Simulation summary

ordered Ga0.25Al0.75N (P-4m2) by PBEsol on HSE06 bands with spin–orbit coupling → μ_n (directional avg., T = 300 K) 534.8 cm²/Vs, mobility of electrons within the basal plane at T = 300 K 486.8 cm²/Vs, c-axis electron mobility μ_n (300 K) 630.7 cm²/Vs, longitudinal electron mobility (parallel to stress, 300 K) 630.7 cm²/Vs, mean transverse electron mobility (⊥ to the loading axis, 300 K) 486.8 cm²/Vs, hole mobility μ_h at 300 K (averaged over directions) 31.77 cm²/Vs [lab value: Ga0.25Al0.75N (alloy, P63mc): electron mobility = 21.1 cm²/(V s) (film, 9.5e+18 carriers per cm³, n-type, Si-doped), electron mobility = 24 cm²/(V s) (film, 7.3e+18 carriers per cm³, n-type, Si-doped)]